Computed values

PET-MAD run on Ca₂SmRh₂ (001) in C2/m finished: adsorption energy of whole N2 by a learned potential, which relaxed the structures = -0.56 eV
PET-MAD run on TaRuP in Pnma, (210) surface finished: adsorption energy of whole N2 by a learned potential, which relaxed the structures = -0.72 eV